Computed values

Compound  Case  Functional  Result
Mo((CH3)3CN)2(N(CH3)2)2 adsorbed on Mo(110) precovered with 5.7 CH3 per nm²  slab cell with a surface area of 1.75 nm²  rev-vdW-DF2  C-C bond length within the adsorbate 1.54 Å; longest Mo-N bond length within the adsorbate 1.98 Å; longest C-N bond length within the adsorbate 1.45 Å
Al(N(CH3)2)(Me-amd) adsorbed on Al/Ru-terminated RuAl(110)  Me-amd: N,N'-dimethylacetamidinate  rev-vdW-DF2  C-C bond length within the adsorbate 1.49 Å
Al(Me-amd)(CH3) adsorbed on Al-terminated NiAl(100)  Me-amd: N,N'-dimethylacetamidinate  rev-vdW-DF2  C-C bond length within the adsorbate 1.52 Å